Simulation summary

r2SCAN meta-GGA predicts that Pt4SeS3 in I-42m has a shear modulus of 32 GPa and a Young's modulus of 90 GPa.
r2SCAN meta-GGA predicts that Zr4ON3 in Cmmm has a shear modulus of 131 GPa and a Young's modulus of 332 GPa.
r2SCAN+rVV10 gives Ni3Co4 in R-3m a shear modulus of 109 GPa and a Young's modulus of 283 GPa.
r2SCAN meta-GGA gives AlZr3C in Pm-3m a shear modulus of 85 GPa and a Young's modulus of 214 GPa.